Computed values

When orthorhombic cesium lead bromide (+1.6% uniaxial strain along [010], other dimensions held) is calculated with PBEsol, the strain energy per atom is 0.802 meV per atom and the stress along the uniaxial loading direction (positive for tension) is 0.434 GPa.